formula	space group	case	theory	remark	result
PbGe2Si2	R3m	-	DFT (PBEsol)	-	lowest zone-center optical phonon frequency (negative if imaginary) 30.15 cm-1
Cu2MgGeTe4	I-42m	-	DFT (PBEsol)	-	lowest zone-center optical phonon frequency (negative if imaginary) 42.35 cm-1; average κL at room temperature 5.315 W m⁻¹ K⁻¹; κ_lat ⊥ c at room temperature 5.750 W m⁻¹ K⁻¹; c-axis lattice thermal conductivity at room temperature 4.444 W m⁻¹ K⁻¹; direction-averaged lattice contribution to the thermal conductivity at room temperature with every element isotopically pure 5.414 W m⁻¹ K⁻¹
GaBi2O4F	C2/m	-	DFT (PBEsol)	-	lowest zone-center optical phonon frequency (negative if imaginary) 46.97 cm-1; average electronic part of the relative permittivity 6.126; long-wavelength index of refraction (isotropic average) 2.475
Sc2ZnSnO6	R3	+2% uniaxial strain along [0001], other dimensions held	DFT (r2SCAN)	-	lowest zone-center optical phonon frequency (negative if imaginary) 92.31 cm-1; average electronic part of the relative permittivity 4.299; long-wavelength index of refraction (isotropic average) 2.073; linear birefringence (e-ray index minus o-ray index) -0.036
GaPtNiCa2	Imm2	under 3 GPa	DFT (r2SCAN)	-	lowest zone-center optical phonon frequency (negative if imaginary) 104.1 cm-1
CsRb3S2	P-4m2	-	WC	-	lowest zone-center optical phonon frequency (negative if imaginary) 43.11 cm-1
MgZnSe2	R-3m	-	DFT-LDA	-	lowest zone-center optical phonon frequency (negative if imaginary) 70.91 cm-1
strontium indate	Ama2	-	DFT (PBEsol)	-	lowest zone-center optical phonon frequency (negative if imaginary) -62.77 cm-1
RuMnSrP2	I-4m2	-	DFT (PBEsol)	not the ground state	lowest zone-center optical phonon frequency (negative if imaginary) 113.7 cm-1
HfRh	Cmcm	-	PET-OMat-S (machine-learned potential)	-	lowest zone-center optical phonon frequency (negative if imaginary) 50.96 cm-1
MgSrBaB2S6	Cm	-1% equibiaxial strain in (100)	DFT (PBEsol)	-	lowest zone-center optical phonon frequency (negative if imaginary) -51.70 cm-1; average electronic part of the relative permittivity 5.414; long-wavelength index of refraction (isotropic average) 2.327
KSnH	Ama2	-3% biaxial strain in the (001) plane, other dimensions held	hybrid DFT (HSE06)	-	lowest zone-center optical phonon frequency (negative if imaginary) -31.00 cm-1